{"compound": "MnFe3Ni", "space_group": "I4mm", "method": "HSE06", "density of states within about 0.2 eV of the Fermi level [states/eV per atom]": 0.394, "spin polarisation near the Fermi level [%]": -47.34, "largest spin moment on one atom [μB]": 3.228}
{"compound": "ZrAu2", "system": "(100) film, about 7 Å thick", "method": "HSE06", "work function [eV]": 4.03}
{"compound": "TiIrCoAl", "space_group": "P4mm", "method": "MACE-MPA-0 (machine-learned potential)", "volume [Å³ per atom]": 13.4}
{"compound": "Zr3Zn3N", "space_group": "Fd-3m", "system": "As at the Zn position (AsZn) (6-fold site), 1-in-12 replacement", "method": "HSE06", "density of states within about 0.4 eV of the Fermi level [states/eV per atom]": 0.458}
{"compound": "(010) Y2Rh2In surface", "space_group": "Immm", "system": "8.7 Å thick layer", "method": "HSE06", "remark": "doubtful: it includes the strain energy of another functional's geometry", "surface energy [J/m²]": 1.49}
{"compound": "WRu5Si4", "space_group": "P4/mmm", "method": "r2SCAN", "energy of formation [eV per atom]": -0.55}
{"compound": "(10-10) Cs4RbCuSb2 surface", "space_group": "R-3m", "system": "9.1 Å thick layer", "method": "PBEsol", "surface energy [J/m²]": 0.24}
{"compound": "Pd5InSb", "space_group": "P4/mmm", "system": "Co at the Pd position (CoPd) (12-fold site), 1-in-20 replacement", "method": "PBEsol", "density of states within about 0.4 eV of the Fermi level [states/eV per atom]": 0.362, "spin polarisation near the Fermi level [%]": -34.66, "net spin moment of the cell [μB]": 0.970, "largest spin moment on one atom [μB]": 1.371}
{"compound": "Cu2HgSnS2Te2", "space_group": "Fmm2", "system": "Ag at the Hg position (AgHg), 1-in-4 replacement", "method": "AM05", "remark": "doubtful: it includes the strain energy of another functional's geometry", "substitution energy [eV]": 0.27}
{"compound": "Li2CaGe", "space_group": "Fm-3m", "system": "Zn at the Li position (ZnLi), 1-in-32 replacement", "method": "SevenNet-0 (machine-learned potential)", "substitution energy [eV]": 0.17}
{"compound": "CuZrF6", "space_group": "C2/m", "method": "mBEEF", "net moment [μB per atom]": 0.12}
{"compound": "orthorhombic LaTiO3", "method": "PBEsol", "remark": "doubtful: the cells may be in different spin or electronic states, so their differences needn't come from the stated change", "density of states within about 0.4 eV of the Fermi level [states/eV per atom]": 0.465}
{"compound": "(010) LaRuSi2 surface", "space_group": "P2_1/m", "system": "8.2 Å thick layer", "method": "HSE06", "work function [eV]": 3.66}
{"compound": "Cs5AuAs2", "space_group": "R-3m", "system": "Ni at the Au position (NiAu), 1-in-4 replacement", "method": "r2SCAN", "lattice constant a [Å]": 6.241, "lattice constant c [Å]": 28.36, "mean distance from the doped site to its 2 nearest neighbours [Å]": 2.291, "change in volume per atom [%]": -0.923}
{"compound": "Ta4Nb3C7", "space_group": "R-3m", "system": "Ge at the C position (GeC) (site 2 of 4), 3.57% Ge substitution", "method": "r2SCAN", "density of states within about 0.4 eV of the Fermi level [states/eV per atom]": 0.318}
{"compound": "Sr2ZrAlO6", "space_group": "Fm-3m", "method": "HSE06", "density of states within about 0.4 eV of the Fermi level [states/eV per atom]": 0.363}
{"compound": "(110) pyrite-type SiN2 surface", "system": "7.9 Å thick layer", "method": "BEEF-vdW", "calculated band gap [eV]": 0.66}
{"compound": "(001) Hf2TiO6 surface", "space_group": "P4_2/mnm", "system": "18.7 Å thick layer", "method": "HSE06", "calculated smallest direct gap [eV]": 4.107}
{"compound": "(10-10) MgYAl surface", "space_group": "P-62m", "system": "12.6 Å thick layer", "method": "r2SCAN", "surface energy [J/m²]": 1.42}
{"compound": "KNbO3", "space_group": "P4mm", "system": "Eu at the K position (EuK), 25% Eu substitution", "method": "PBEsol", "remark": "doubtful", "net spin moment of the cell [μB]": 6.699, "largest spin moment on one atom [μB]": 6.663}
{"compound": "diamond-cubic Ge", "space_group": "Fd-3m", "system": "Rh substituting for Ge, 1 in 32", "method": "PBEsol", "density of states within about 0.4 eV of the Fermi level [states/eV per atom]": 0.163}
{"compound": "(110) Ti4TaAl5 surface", "space_group": "P2/m", "system": "10.3 Å thick layer", "method": "PBEsol", "surface energy [J/m²]": 2.25}
{"compound": "Fr4RbBr5", "space_group": "Immm", "system": "(100) surface, 10.2 Å film", "method": "HSEsol", "remark": "doubtful: it includes the strain energy of another functional's geometry", "surface energy [J/m²]": 0.17}
{"compound": "CaMgGe", "space_group": "P4/nmm", "system": "(100) surface, 13.1 Å film", "method": "HSE06", "ionization potential [eV]": 3.45}
{"compound": "In4Ga2SbP5", "space_group": "C2", "method": "r2SCAN", "hole mass (harmonic mean over directions) [m_e]": 0.154, "energy of mixing from In2GaP3 and In2GaSb3 in the P-4m2 structure [meV/atom]": 31.82}
{"compound": "CaNiGe", "space_group": "P4/nmm", "system": "(100) surface, 8.3 Å film", "method": "HSE06", "work function [eV]": 3.28}
{"compound": "Zr2RuRh", "space_group": "Amm2", "method": "LDA", "calculated band gap [eV]": 0.00}
{"compound": "Mg3NbCo8", "space_group": "P3m1", "system": "neutral Mg monovacancy (VMg) (next to 12 Co, 1 Mg and 3 Nb), 36-atom cell, chemical potentials of the pure elements", "method": "PET-OMat-S (machine-learned potential)", "defect formation energy [eV]": 2.34}
{"compound": "Cd4ZnSTe4", "space_group": "Cm", "system": "As at the Te position (AsTe) (site 2 of 4), 1-in-12 replacement", "method": "r2SCAN+SOC", "remark": "doubtful: it includes the strain energy of another functional's geometry", "substitution energy [eV]": 1.43}
{"compound": "(11-20) AgCuAl4 surface", "space_group": "P3m1", "system": "7.1 Å thick layer", "method": "HSE06", "remark": "doubtful: it includes the strain energy of another functional's geometry", "surface energy [J/m²]": 1.02}
{"compound": "Mg5Al9", "space_group": "R-3m", "system": "neutral Mg-on-Al antisite (site 2 of 3), 56-atom cell, Mg-rich", "method": "mBEEF", "remark": "doubtful: it includes the strain energy of another functional's geometry", "defect formation energy [eV]": 0.06}
{"compound": "YZr4N4", "space_group": "I4/m", "system": "C at the N position (CN), 1-in-16 replacement", "method": "r2SCAN", "substitution energy [eV]": 1.57}